First-principles data

At the optB88-vdW level, a neutral Y-site vacancy ($\mathrm{V_{Y}}$) in Mg$_5$LaY$_2$ [I4/mmm] (40-atom supercell, referenced to the pure elements) (remark: doubtful: it includes the strain energy of another functional's geometry) shows a formation enthalpy of 0.96 eV.
According to HSE06 hybrid DFT, a neutral B interstitial ($\mathrm{B_{i}}$) in CrMnRh$_6$ [P-6m2] (24-atom supercell, referenced to the pure elements) (remark: doubtful: it includes the strain energy of another functional's geometry) has a formation enthalpy of 0.51 eV.
At the DFT-LDA level, a neutral Hf-site vacancy ($\mathrm{v_{Hf}}$) in a sheet of HfVS$_2$Se$_2$ (36-atom supercell, referenced to the pure elements) (remark: doubtful: it includes the strain energy of another functional's geometry) shows a formation enthalpy of 5.86 eV.
According to TPSS, a neutral Ca interstitial in CaC6 [P63/mmc] (42-atom cell, Ca-rich) (remark: doubtful: it includes the strain energy of another functional's geometry) has a formation enthalpy of 0.70 eV.
At the DFT (PBEsol) level, a neutral S self-interstitial ($\mathrm{S_{i}}$) in Y$_2$MnZrS$_6$ [R3] (30-atom supercell, referenced to the pure elements) shows a formation enthalpy of 0.40 eV.
According to DFT (PBEsol), a neutral C interstitial ($\mathrm{C_{i}}$) in Nb$_{14}$WRh [Cmmm] (32-atom supercell, referenced to the pure elements) has a formation enthalpy of -0.40 eV.
According to HSE06 hybrid DFT, a neutral Pt vacancy (site 2 of 4) in Pt9Zn2In [P4/mmm] (24-atom cell, from the pure elements) (remark: doubtful: it includes the strain energy of another functional's geometry) has a formation enthalpy of 1.51 eV.
According to BEEF-vdW, a neutral Fr vacancy in Fr2Ni3S4 [Fmmm] (36-atom cell, from the pure elements) (remark: doubtful: it includes the strain energy of another functional's geometry) has a formation enthalpy of 2.03 eV.
At the DFT (PBEsol) level, a neutral Ir vacancy (site 3 of 4) in Sr3YIr8 [Cm] (36-atom cell, from the pure elements) shows a formation enthalpy of 1.53 eV.
According to MACE-MPA-0 (machine-learned potential), a neutral Nb-site vacancy ($\mathrm{V_{Nb}}$) in MgNbPt$_2$ [P4/mmm] (32-atom supercell, referenced to the pure elements) has a formation enthalpy of 2.31 eV.
At the PET-OMat-S (machine-learned potential) level, a neutral H interstitial ($\mathrm{H_{i}}$) in lithium monoarsenide (LiAs) [P2$_1$/c] (supercell size: 32 atoms, chemical potential limit: Li-rich) shows a formation enthalpy of 0.62 eV.
At the HSE06 hybrid DFT level, a neutral O interstitial ($\mathrm{O_{i}}$) in La$_2$Ir$_4$CuSi$_3$ [P-4m2] (30-atom supercell, referenced to the pure elements) (remark: doubtful: it includes the strain energy of another functional's geometry) shows a formation enthalpy of -2.04 eV.